First-principles data

When a cubic tantalum nitride (100)/hexagonal cadmium sulfide (11$\bar{2}$0) junction is calculated with r²SCAN+rVV10 (remark: this method failed a lab check: work of separation), the work per unit area to separate the interface into two free surfaces is 1.02 J/m². We ran r²SCAN+rVV10 on a fergusonite gadolinium niobate (010)/rhombohedral antimony telluride (0001) junction and found that its work per unit area to separate the interface into two free surfaces is 0.332 J/m², its smallest cross-interface atomic separation is 3.17 Å and its interfacial dipole shift is 0.139 eV. When P63/mmc C(0001) on Pm-3m NbO(100) is calculated with r²SCAN+rVV10, the work per unit area to separate the interface into two free surfaces is 1.51 J/m², the smallest cross-interface atomic separation is 2.39 Å and the work function difference (film minus the substrate) is 0.924 eV. When P4/nmm HfSiS(001) on P6322 SrTa4O11(11-22) is calculated with r²SCAN+rVV10 (remark: this method failed a lab check: work of separation), the work per unit area to separate the interface into two free surfaces is 0.555 J/m². When a hexagonal Ru$_{2}$B$_{3}$(10$\bar{1}$0)/rhombohedral PdCoO$_{2}$(01$\bar{1}$2) junction is calculated with r²SCAN+rVV10, the work per unit area to separate the interface into two free surfaces is 3.21 J/m², the smallest cross-interface atomic separation is 1.41 Å and the work function difference (film minus the substrate) is -0.0379 eV. We ran r²SCAN+rVV10 on a cubic vanadium nitride (100)/cubic lutetium oxide (110) junction (remark: this method failed a lab check: work of separation) and found that its work per unit area to separate the interface into two free surfaces is 1.38 J/m². When a tetragonal barium titanate (100)/tetragonal AlInAs$_{2}$(100) [zincblende (110)] junction is calculated with r²SCAN+rVV10, the work per unit area to separate the interface into two free surfaces is 0.872 J/m², the smallest cross-interface atomic separation is 1.84 Å and the interfacial dipole shift is -0.890 eV. We ran r²SCAN+rVV10 on a tetragonal strontium hydride bromide (001)/cubic lead sulfide (100) junction, coincidence cell 2 and found that its work per unit area to separate the interface into two free surfaces is 0.247 J/m², its smallest cross-interface atomic separation is 3.57 Å and its interfacial dipole shift is -0.0231 eV. We ran r²SCAN+rVV10 on a rutile iridium oxide (100)/orthorhombic barium titanate (010) junction, coincidence cell 3 (remark: this method failed a lab check: work of separation) and found that its work per unit area to separate the interface into two free surfaces is 1.94 J/m². We ran r²SCAN+rVV10 on a spinel magnesium orthogermanate (110)/perovskite SrBiO$_{3}$(010) junction and found that its work per unit area to separate the interface into two free surfaces is 2.53 J/m², its smallest cross-interface atomic separation is 1.77 Å and its interfacial dipole shift is 1.54 eV. When a cubic V$_{3}$Sn(110)/rock-salt neodymium monosulfide (100) junction is calculated with r²SCAN+rVV10, the work per unit area to separate the interface into two free surfaces is 2.58 J/m², the smallest cross-interface atomic separation is 2.33 Å and the work function difference (film minus the substrate) is 1.37 eV. We ran r²SCAN+rVV10 on a cubic sodium fluoride (100)/titanium dioxide (100) (P4$_{2}$/mnm) junction and found that its work per unit area to separate the interface into two free surfaces is 0.219 J/m², its smallest cross-interface atomic separation is 2.68 Å and its interfacial dipole shift is -0.181 eV. We ran r²SCAN+rVV10 on a tetragonal tungsten trioxide (001)/orthorhombic calcium titanate (010) junction and found that its work per unit area to separate the interface into two free surfaces is 0.540 J/m² and its smallest cross-interface atomic separation is 2.47 Å. When a rock-salt magnesium oxide (100)/indium monoselenide (0001) (P$\bar{6}$m2) junction is calculated with r²SCAN+rVV10, the work per unit area to separate the interface into two free surfaces is 0.296 J/m², the smallest cross-interface atomic separation is 3.21 Å and the interfacial dipole shift is 0.0184 eV. When an olivine-type calcium orthogermanate (010)/cubic silicon(110) junction is calculated with r²SCAN+rVV10, the work per unit area to separate the interface into two free surfaces is 1.51 J/m², the smallest cross-interface atomic separation is 1.69 Å and the interfacial dipole shift is -1.99 eV. We ran r²SCAN+rVV10 on P63mc BeO(10-10) on F-43m InP(100) and found that its work per unit area to separate the interface into two free surfaces is 0.802 J/m², its smallest cross-interface atomic separation is 2.22 Å and its interfacial dipole shift is -0.201 eV. We ran r²SCAN+rVV10 on a hexagonal CaIn$_{2}$P$_{2}$(0001)/orthorhombic bismuth trifluoride (101) junction and found that its work per unit area to separate the interface into two free surfaces is 0.916 J/m², its smallest cross-interface atomic separation is 2.12 Å and its interfacial dipole shift is -0.482 eV. When a tetragonal barium tungstate (101)/wolframite indium niobate (010) junction is calculated with r²SCAN+rVV10, the work per unit area to separate the interface into two free surfaces is 0.707 J/m², the smallest cross-interface atomic separation is 2.22 Å and the interfacial dipole shift is -1.98 eV. When a tetragonal lutetium phosphate (110)/monoclinic zirconia(110) junction is calculated with r²SCAN+rVV10, the work per unit area to separate the interface into two free surfaces is 1.32 J/m², the smallest cross-interface atomic separation is 2.11 Å and the interfacial dipole shift is 0.786 eV. We ran r²SCAN+rVV10 on a fcc aluminum(100)/orthorhombic indium vanadate (011) junction (remark: this method failed a lab check: work of separation) and found that its work per unit area to separate the interface into two free surfaces is 1.77 J/m². When a rhombohedral aluminum fluoride (01$\bar{1}$2)/β-TeO$_{3}$(01$\bar{1}$2) junction is calculated with r²SCAN+rVV10, the work per unit area to separate the interface into two free surfaces is 2.42 J/m², the smallest cross-interface atomic separation is 1.82 Å and the interfacial dipole shift is 0.700 eV. When a hexagonal magnesium(0001)/cubic zinc sulfide (110) junction is calculated with r²SCAN+rVV10 (remark: this method failed a lab check: work of separation), the work per unit area to separate the interface into two free surfaces is 0.718 J/m². We ran r²SCAN+rVV10 on Pca21 ZrO2(110) on P-4m2 AlInP2(100) [zincblende (110)] and found that its work per unit area to separate the interface into two free surfaces is 1.44 J/m², its smallest cross-interface atomic separation is 1.73 Å and its interfacial dipole shift is -1.32 eV. When an orthorhombic antimony trisulfide (100)/tetragonal zinc fluoride (100) junction is calculated with r²SCAN+rVV10, the work per unit area to separate the interface into two free surfaces is 0.297 J/m², the smallest cross-interface atomic separation is 2.46 Å and the interfacial dipole shift is -1.41 eV. We ran r²SCAN+rVV10 on a cubic cesium lead chloride (100)/tetragonal barium titanate (100) junction and found that its work per unit area to separate the interface into two free surfaces is 1.13 J/m², its smallest cross-interface atomic separation is 2.55 Å and its interfacial dipole shift is 0.152 eV. We ran r²SCAN+rVV10 on a hexagonal InGaO$_{3}$(11$\bar{2}$0)/cubic barium stannate (100) junction and found that its work per unit area to separate the interface into two free surfaces is 1.86 J/m², its smallest cross-interface atomic separation is 1.93 Å and its interfacial dipole shift is 0.114 eV. We ran r²SCAN+rVV10 on I-42m Ag2ZnSnS4(001) on P63mc ZnO(11-20) and found that its work per unit area to separate the interface into two free surfaces is 1.03 J/m², its smallest cross-interface atomic separation is 2.21 Å and its interfacial dipole shift is -0.742 eV. When a hexagonal SrAg$_{5}$(11$\bar{2}$1)/CsCl-type HoHg(100) junction is calculated with r²SCAN+rVV10, the work per unit area to separate the interface into two free surfaces is 2.29 J/m², the smallest cross-interface atomic separation is 2.81 Å and the work function difference (film minus the substrate) is 0.233 eV. When a cubic actinium dihydride (111)/trigonal hafnium diselenide (0001) junction is calculated with r²SCAN+rVV10 (remark: this method failed a lab check: work of separation), the work per unit area to separate the interface into two free surfaces is 1.25 J/m². We ran r²SCAN+rVV10 on a rhodium(111) coating on β-gallia-type gallium oxide (010) (remark: this method failed a lab check: a work of adhesion's change between two substrates) and found that its reversible work per unit area to separate the interface into two free surfaces is 2.08 J/m², its min(W$_{sep}$, 2γ_metal) is 2.08 J/m² and its Young–Dupré contact angle is 103 deg. When a rock-salt protactinium nitride (110)/body-centered tetragonal indium(110) junction, coincidence cell 3 is calculated with r²SCAN+rVV10, the work per unit area to separate the interface into two free surfaces is 1.58 J/m², the smallest cross-interface atomic separation is 2.77 Å and the work function difference (film minus the substrate) is -1.24 eV. We ran r²SCAN+rVV10 on an orthorhombic platinum silicide (101)/α-GaGeTe(0001) junction (remark: this method failed a lab check: work of separation) and found that its work per unit area to separate the interface into two free surfaces is 0.583 J/m².